We ran PBE on FeIrMn2 [Fm-3m] (-1% uniaxial strain along [001]) and found that its magnetization M is 1.8 μB per atom.
When monoclinic ferric oxychloride (FeOCl) [P2/c] (+0.5% strain applied along the [100] axis) is calculated with LDA, the magnetization M is 0.0 μB per atom.
We ran PBE on tetragonal HfWTi2O8 [P-4m2] and found that its magnetization M is 0.1 μB per atom.
When cubic Co5CdO8 [F-43m] is calculated with PBE+U, the magnetization M is 0.2 μB per atom.
We ran vdW-DF-cx on NiPS3 [C2/m] (+2% biaxial strain in the (001) plane) and found that its magnetization M is 0.0 μB per atom.
We ran r²SCAN on trigonal FeCoO2 [P-3m1] and found that its magnetization M is 1.8 μB per atom.
When hexagonal BaBe2FeO4 [P-62c] is calculated with PBE+U, the magnetization M is 0.5 μB per atom.
We ran r²SCAN on rhombohedral MnAl3O6 [R3] and found that its magnetization M is 0.4 μB per atom.
We ran r²SCAN on cubic TiMoCo2 [Fm-3m] and found that its magnetization M is 0.9 μB per atom.
We ran r²SCAN on monoclinic Hf2WTiO8 [Pm] (-1.6% equibiaxial strain in (001)) and found that its magnetization M is 0.1 μB per atom.
When IrCoAl2 [P4/mmm] is calculated with PBE, the magnetization M is 0.1 μB per atom.
We ran PBE on LaFeNi4 [P-6m2] and found that its magnetization M is 0.6 μB per atom.